Formula  Case  Method  Remark  Result
reaction (CH3)2NNH2* → N(CH3)2* + NH2* on Ru(0001) precovered with 1.3 cod per nm²  1.59 nm² cell, cod: 1,5-cyclooctadiene  RPBE//rev-vdW-DF2  -  activation barrier relative to the adsorbed reactant 0.28 eV
Rh(acac)(CO)2_ad → Rh(CH3C(O)CHC(CH2)O)(CO)2_ad + H_ad on rhodium (111) bearing 5.1 preadsorbed C2H5 per nm²  1.57 nm² cell, acac: acetylacetonate  optB88-vdW//rev-vdW-DF2  the same calculation in rev-vdW-DF2 missed its lab check on clean surfaces' barriers; the barrier may be too high, as the path starts above the reactants' lowest state  activation barrier relative to the adsorbed reactant 2.45 eV; transition-state energy referenced to the vapor-phase reactant 0.79 eV; change in transition-state energy from the clean surface, with both energies relative to the gas 3.63 eV
dissociation of adsorbed HCHO into adsorbed CH2 and O on PF3-precovered Mo(110) (3.6 PF3 per nm²)  slab cell with a surface area of 1.12 nm²  RPBE//rev-vdW-DF2  -  activation barrier relative to the adsorbed reactant 0.40 eV; E_a of the reverse step, with the products adsorbed apart as the reference 2.13 eV; change in transition-state energy from the clean surface, with both energies relative to the gas -0.04 eV
reaction Ir(MeCp)(chd)* → Ir(cyclo[C(CH2)CHCHCHCH])(chd)* + H* on Ir(211) precovered with 5.5 H per nm²  1.82 nm² cell, chd: 1,3-cyclohexadiene  rev-vdW-DF2  this method missed its lab check on clean surfaces' barriers; an adsorbate's ring lies on the surface, and has nearly left its metal  activation barrier relative to the adsorbed reactant 0.58 eV